When an added F atom (bonded to 1 H at 0.94 Å; 1.7 Å into the amorphous SiO2 from the interface at the Si face (0001) of 4H-SiC) at a regular C-C bond with added F (charge +1; 0.2 Å into the 4H-SiC from the interface at the Si face (0001) of 4H-SiC) in a stack of SiO2 on the {0001} faces of 4H-SiC (structural model 4) is calculated with HSE06 hybrid DFT (remark: one small model of the interface; the passivant doesn't stay bonded at the defect; a bond of the stack has broken; the named bond stays whole, and another breaks), the IAO partial charge on F in the ground state is -0.51 e.